Computed values

According to DFT-PBE, Sr2PtTeO6 (I4/m) (remark: doubtful: it includes the strain energy of another functional's geometry) has a formation energy from the elements of -1.56 eV/atom. According to revTPSS, Al2NP (R3m) (remark: doubtful: it includes the strain energy of another functional's geometry) has a formation energy from the elements of -0.66 eV/atom. According to DFT-PBE, TiWGe2Si2 (Amm2) has a formation energy from the elements of -0.24 eV/atom. According to DFT (LDA), SnZrO3 (P4mm) (remark: doubtful: it includes the strain energy of another functional's geometry) has a formation energy from the elements of -2.88 eV/atom. At the DFT-PBEsol level, Ba3HfTi2O9 (Amm2) shows a formation energy from the elements of -3.34 eV/atom. At the DFT (LDA) level, Al2AsSb (R3m) shows a formation energy from the elements of -0.26 eV/atom. According to LAK, In2Ga2P3Sb (Amm2) (remark: doubtful: it includes the strain energy of another functional's geometry) has a formation energy from the elements of -0.36 eV/atom. According to PET-OMAD-S+D3(BJ) (machine-learned potential), Mo4S3Se2Te3 (Pm) has a formation energy from the elements of -0.67 eV/atom. At the MACE-MPA-0 (machine-learned potential) level, CoIr2NiSi4 (Pm) shows a formation energy from the elements of -0.61 eV/atom. At the LAK level, PtTa4C4Sn (P3m1) (remark: doubtful: it includes the strain energy of another functional's geometry) shows a formation energy from the elements of -0.01 eV/atom. According to rev-vdW-DF2, MgScInC (P-6m2) (remark: doubtful: it includes the strain energy of another functional's geometry) has a formation energy from the elements of -0.16 eV/atom. At the DFT (LDA) level, Fe3NiO (Pm-3m) shows a formation energy from the elements of -0.30 eV/atom. According to DFT-PBEsol, Pb2TiSnO6 (Amm2) has a formation energy from the elements of -1.91 eV/atom. According to DFT-PBE, Tb5Pr4Fe4Hg5 (P4/mmm) has a formation energy from the elements of -0.15 eV/atom. According to SCAN, RbZn4As3 (P4/mmm) (remark: doubtful: it includes the strain energy of another functional's geometry) has a formation energy from the elements of -0.33 eV/atom. At the PBEsol+D3(BJ) level, In4Ga4SSe7 (P3m1) (remark: doubtful: it includes the strain energy of another functional's geometry) shows a formation energy from the elements of -0.47 eV/atom.